Simulation summary

When initially clean Pd(111) after adsorption of 11.4 Cl atoms per nm² (0.79 nm² cell) is calculated with r2SCAN+rVV10 (remark: a rebuilt layer, which a real surface needn't reach; from a provisional projection; its electronic state is in doubt; r2SCAN+rVV10's magnetism here may be an artefact), the initial-state average ICOHP of the back bonds to Pd left unbroken, for surface Pd that gains 1 added Cl neighbors is -0.90 eV and the ICOHP_avg,after of retained Pd–Pd back bonds for surface Pd coordinated by 1 added Cl is -0.87 eV.